{"compound": "Sr2RuFeSe6", "space_group": "C2/m, #12", "method": "DFT (PBEsol)", "remark": "not the ground state", "average volume per atom [A^3/atom]": 22.0}
{"compound": "BeHg4Te5", "space_group": "I-4, #82", "system": "(001) biaxial strain, ε = +1.6%", "method": "DFT (LDA)", "theoretical band gap Eg [eV]": 0.00}